Simulation summary

Compound  Space group  System  Method  Remark  eQV_zz/h (⁶⁷Zn) [MHz]  Voronoi spin population of the atom [electrons]
InGaZnO4 (IGZO)  #10  In-site vacancy (V_In), Ga and Zn ordered in rows, charge 0, spin 1/2, on the In site with 6 O at a mean 2.19 Å, about C1 symmetry, nucleus: Zn with 5 O at 1.92 to 2.22 Å, 2.99 Å from the atom with the most spin  DD-PBE0 on HSE06 geometries  the state is in doubt  23.5  0.001
wurtzite zinc oxide  -  O-site vacancy (V_O), charge +1, spin 1/2, about C3v symmetry, nucleus: Zn with 4 O at 1.96 to 2.01 Å, 5.26 Å from the atom with the most spin, mean of 3 alike  DD-PBE0 on HSE06 geometries  this charge is never the stable one  8.00  0.002